formula, symmetry, theory, remark, formation energy [eV/atom]
tetragonal Ca2Pb2Te3S, I4/mmm, LDA, doubtful: it includes the strain energy of another functional's geometry, -1.1
monoclinic SrCa3SiGe, Pm, LDA, doubtful: it includes the strain energy of another functional's geometry, -0.6
tetragonal Ti2Sn, I4/mmm, PBEsol, -, -0.4
Ti2W2AlC3, P63mc, rMS-RPBEl, doubtful: it includes the strain energy of another functional's geometry, -0.5